DFT results

Crystal; Symmetry; Case; Theory; Remark; Result
GeSSe; P3m1; +1% uniaxial strain along [1-100]; PBE+D3; -; "total energy per atom referenced to zero strain 0.770 meV per atom; uniaxial stress σ (positive in tension) 1.141 GPa"
PtIr₂Al₆; Pmmm; ε_biax = -1% in the (001) plane; PBEsol; -; calculated energy gap 0.00 eV
In2GaN3; P3m1; -; MACE-MPA-0 (machine-learned potential); -; "modulus of rigidity (Hill average) 54.44 GPa; VRH-averaged elastic modulus E 141.9 GPa; single-crystal elastic constant C11 202.9 GPa; single-crystal elastic constant C12 78.05 GPa; single-crystal elastic constant C13 68.99 GPa; single-crystal elastic constant C33 246.7 GPa"
ScGe₂SbS₅; -; isolated sheet, +1% equibiaxial in-plane strain; PBEsol+SOC; doubtful; ionization potential 6.47 eV
Ga₆N₅P; P3m1; biaxially strained by +3% in the (0001) plane, cell otherwise fixed; PBEsol; -; "electronic density of states near the Fermi level (within about 0.4 eV) 0.043 states/eV per atom; total energy per atom referenced to zero strain 24.51 meV per atom; avg. in-plane stress (+ = tension) 9.804 GPa"
Sn9Si3O16; C222; -; MACE-MPA-0 (machine-learned potential); -; bulk modulus B 69 GPa
TaW₂Mo₂C₅; P3m1; 4.5 GPa; r2SCAN; -; electronic density of states near the Fermi level (within about 0.2 eV) 0.258 states/eV per atom
InGaScAlS₆; R3; -; r2SCAN; doubtful: it includes the strain energy of another functional's geometry; E_form -1.16 eV atom⁻¹